| Compound | Symmetry | Case | Method | Remark | Highest phonon wavenumber at q = 0 (without LO–TO splitting) [cm-1] |
|---|---|---|---|---|---|
| Ag2HgSnS4 | I-42m, tetragonal | +1% uniaxial strain along [001], other dimensions held | DFT (r2SCAN) | without LO-TO splitting | 331 |
| Li4AgCl5 | R3m, rhombohedral | - | PET-OMat-S (machine-learned potential) | without LO-TO splitting | 407 |
| ordered Ba0.25Sr0.75AgIn | Pm, monoclinic | - | PET-OMat-S (machine-learned potential) | without LO-TO splitting | 126 |
| ordered Zn0.5Cd0.5S0.5Se0.5 | Cm, monoclinic | +1% biaxial strain in the (001) plane | DFT (PBEsol) | without LO-TO splitting | 297 |
| SnB2O3Cl2 | P31m, trigonal | - | r2SCAN+rVV10 | without LO-TO splitting | 960 |
| SbTe5 | P2/m, monoclinic | - | hybrid DFT (HSE06) | without LO-TO splitting | 158 |
| Zn5Ag | P4/mmm, tetragonal | - | DFT (PBEsol) | without LO-TO splitting | 180 |
| chalcopyrite lithium indium telluride | - | - | DFT (r2SCAN) | without LO-TO splitting | 316 |
| Hf2AlC | R3m, rhombohedral | on the lattice of Hf2GaC | PET-OMAD-S (machine-learned potential) | without LO-TO splitting | 607 |
| SrLaAgSe3 | Cmcm, orthorhombic | - | PET-OMAD-S (machine-learned potential) | without LO-TO splitting | 165 |
| HgCu3S3Te | R3m, rhombohedral | - | SevenNet-l3i5 (machine-learned potential) | without LO-TO splitting | 328 |
| NaAlSe2 | C2/c | - | HISS | without LO-TO splitting | 438 |
| Cu2GeSSe2 | Cmc21, orthorhombic | +2.4% biaxial strain in the (010) plane | DFT (r2SCAN) | without LO-TO splitting | 317 |
| CaSb2O6 | C2/m | on the lattice of CaV2O6 | DFT (PBEsol) | without LO-TO splitting | 821 |
| AcKSe2 | R-3m | -3% biaxial strain in the (0001) plane | DFT (r2SCAN) | without LO-TO splitting | 157 |
| K2HgSiSe4 | I-42m, tetragonal | - | DFT (PBEsol) | without LO-TO splitting | 390 |